Simulation summary

Compound, Space group, System, Method, Remark, Result
tetragonal Co5Fe, P4/mmm, -, MACE-MPA-0 (machine-learned potential), -, formation enthalpy 0.03 eV atom⁻¹
monoclinic SnGe3SeTe3, Cm, "Al dopant on a Ge site (Al_Ge) (site 3 of 3), substituted fraction x = 1/18", r²SCAN+SOC, doubtful: it includes the strain energy of another functional's geometry, substitutional energy -0.18 eV
orthorhombic Sn2GaIn9, Pmmm, -, r2SCAN meta-GGA, doubtful: it includes the strain energy of another functional's geometry, formation enthalpy 0.05 eV atom⁻¹
triclinic VS2N3Br2, P-1, "neutral Br vacancy (Vac_Br) (1-fold site), 32-site supercell", r²SCAN+D3(BJ)-ATM, -, net spin magnetization integrated over the cell 1 μ_B; maximum atom-resolved spin moment 0.895 μ_B